Calculated properties

Task: estimate the r2SCAN+SOC result for neutral Nᵢ in NbMoPt₁₄ [P4/mmm, #123] (32-site supercell).
Answer: mean density of states in a window of roughly ±0.4 eV centred on E_F 0.801 states/eV per atom

Q: What does DFT (LDA) give for the HfZr₂Ag (110) surface [P4/mmm, #123] (t_film = 6.7 Å)?
A: The vacuum work function is 3.43 eV.

Q: What does HSE12s give for Sr_U in UCu₂Si₂ [I4/mmm, #139] (1 out of 5)?
A: The mean density of states in a window of roughly ±0.4 eV centred on E_F is 0.225 states/eV per atom, the spin polarization around the Fermi energy is 20.66 %, the total spin magnetic moment of the cell is 8.902 μB and the maximum local spin moment is 2.038 μB.

Q: What does r2SCAN+SOC give for a neutral C vacancy (next to 6 V) in VNbCSn [P-3m1] (32-atom cell, from the pure elements) (remark: doubtful)?
A: The ΔE_f is 2.22 eV.

Task: estimate the DFT-PBEsol result for TiZnGa [P-6m2, #187].
Answer: C13 66.42 GPa, C33 205.6 GPa, C44 95.98 GPa, ν (Hill average) 0.219, v_L (polycrystal) 5.921 km s⁻¹ and polycrystalline shear wave velocity 3.553 km s⁻¹

Q: What does vdW-DF3-opt2 give for Bi substituting for Y (12-fold site) in Y8Te [P-62m] (1 in 24)?
A: The energy of substitution is -0.71 eV.

Q: What does optPBE-vdW give for the (111) surface of Ni8N [Fm-3m] (4.1 Å film) (remark: doubtful)?
A: The net spin moment is 0.29 μ_B/atom.

Task: estimate the r2SCAN+D3(BJ)-ATM result for the La₆NbO₁₂ (10-11) surface [R-3, #148] (t_film = 13.2 Å).
Answer: theoretical energy band gap 0.00 eV